First-principles data

TiVO4 [I41md], As atom occupying an O lattice site (next to 1 Ti and 2 V), 1 in 24 / HSE06 / density of states within about 0.4 eV of the Fermi level: 0.006 states/eV per atom / net spin moment of the cell: 9 μB / largest spin moment on one atom: 1.587 μB
ZrMnZn4 [F-43m], neutral Mn vacancy, 24-atom cell / HSE12 / density of states within about 0.4 eV of the Fermi level: 0.397 states/eV per atom / spin polarisation near the Fermi level: -21.06 % / largest spin moment on one atom: 4.181 μB
lanthanum ytterbium oxide perovskite / PBEsol / density of states within about 0.4 eV of the Fermi level: 2.529 states/eV per atom
Mg4Rh2AuCu [R-3m], neutral Cu vacancy, 32-atom cell / PBEsol / density of states within about 0.4 eV of the Fermi level: 0.373 states/eV per atom
L12 TiRh3, Zr atom occupying a Ti lattice site, 12.5% Zr / r2SCAN+SOC / density of states within about 0.4 eV of the Fermi level: 0.837 states/eV per atom
C11b Cr2Al, Zn atom occupying a Cr lattice site, 1 in 18 / LDA / density of states within about 0.4 eV of the Fermi level: 0.764 states/eV per atom
La2Pd6BSn [C2/m], neutral La-on-Pd antisite defect, 30-atom cell / r²SCAN / density of states within about 0.4 eV of the Fermi level: 0.412 states/eV per atom
Pd5InGe [P4/mmm] / r2SCAN+rVV10 / density of states within about 0.4 eV of the Fermi level: 0.353 states/eV per atom
Mg2Sc3Hf [P4/mmm], neutral Sc self-interstitial, 24-atom cell / HSE06 / density of states within about 0.4 eV of the Fermi level: 0.761 states/eV per atom
Pd2AuAgSn4 [P2/m], neutral Au-on-Pd antisite defect (next to 2 Au and 6 Sn), 32-atom cell / r2SCAN+SOC / density of states within about 0.4 eV of the Fermi level: 0.337 states/eV per atom
Nb4InGaC2 [P-6m2], neutral In vacancy, 32-atom cell / HSE06 / density of states within about 0.4 eV of the Fermi level: 0.361 states/eV per atom
Mg15Co [P-6m2] / mBEEF / density of states within about 0.4 eV of the Fermi level: 0.394 states/eV per atom / spin polarisation near the Fermi level: -19.13 % / largest spin moment on one atom: 1.773 μB
PdAl2 [Fm-3m], Ru atom occupying an Al lattice site, 1 in 32 / r²SCAN (remark: doubtful) / density of states within about 0.4 eV of the Fermi level: 0.382 states/eV per atom
Cu2C3S3 [P-1], Ru substituting for Cu (site 1 of 3), 1 in 8 / HSE06 (remark: doubtful: the cells may be in different spin or electronic states, so their differences needn't come from the stated change) / density of states within about 0.4 eV of the Fermi level: 0.073 states/eV per atom
Ta3AlC2 MAX phase / r2SCAN+SOC / density of states within about 0.4 eV of the Fermi level: 0.173 states/eV per atom
AuAgCuIn3 [C2/m] / r²SCAN / density of states within about 0.4 eV of the Fermi level: 0.322 states/eV per atom
Ba2TaO4 [I4/mmm] / HSE06 / density of states within about 0.4 eV of the Fermi level: 0.264 states/eV per atom
Nb3Se4 [P63/m], Rh atom occupying a Nb lattice site, 16.7% Rh / WC / density of states within about 0.4 eV of the Fermi level: 0.515 states/eV per atom
Cs2TaClBr5 [I4mm], Te atom occupying a Cl lattice site, 1 in 4 / r²SCAN / density of states within about 0.4 eV of the Fermi level: 0.705 states/eV per atom
lanthanum cobaltite [R-3c], neutral O vacancy, 40-atom cell / PBEsol (remark: doubtful: the moment doesn't fit the electron count, so bands are partly filled on this k-mesh) / density of states within about 0.4 eV of the Fermi level: 0.679 states/eV per atom / spin polarisation near the Fermi level: -43.75 % / net spin moment of the cell: 7.877 μB / largest spin moment on one atom: 1.042 μB
Ti6Rh7Al16 [Fm-3m] / HISS / density of states within about 0.4 eV of the Fermi level: 0.398 states/eV per atom
RuIr2Si2 [P-3m1] / PBEsol / density of states within about 0.4 eV of the Fermi level: 0.569 states/eV per atom
Ta2Rh5Ni [Pbam], neutral Ni vacancy, 32-atom cell / r²SCAN / density of states within about 0.4 eV of the Fermi level: 0.635 states/eV per atom
Mo3Ir [Pm-3n], Cd atom occupying an Ir lattice site, 1 in 8 / r²SCAN / density of states within about 0.4 eV of the Fermi level: 0.997 states/eV per atom
TaPdCu4 [F-43m], Hf atom occupying a Ta lattice site, 1 in 4 / HSE06 (remark: doubtful: the average over energy may be far from the value at the Fermi level itself, and can even change the other way) / density of states within about 0.4 eV of the Fermi level: 0.355 states/eV per atom
Ca3Zn [Pnma] / HSE06 / density of states within about 0.4 eV of the Fermi level: 0.796 states/eV per atom
Mg5Zn3 [C2/m] / optB88-vdW (remark: doubtful) / density of states within about 0.4 eV of the Fermi level: 0.304 states/eV per atom
Sc10Ge3Te3 [P31m], Al substituting for Ge, 1 in 9 / PBEsol / density of states within about 0.4 eV of the Fermi level: 0.801 states/eV per atom
Y8CN3 [R-3m] / r²SCAN / density of states within about 0.4 eV of the Fermi level: 0.679 states/eV per atom
fluorite-type AuIn2, Mg atom occupying an In lattice site, 1 in 16 / r2SCAN+SOC (remark: doubtful) / density of states within about 0.4 eV of the Fermi level: 0.292 states/eV per atom
CaAlSi [I41md] / AM05 / density of states within about 0.4 eV of the Fermi level: 0.378 states/eV per atom
Nb8CuRh7 [I4/mmm], middle pair / r2SCAN+D3(BJ) / density of states within about 0.4 eV of the Fermi level: 0.808 states/eV per atom / interaction energy of the pair (negative for attraction): -0.010 eV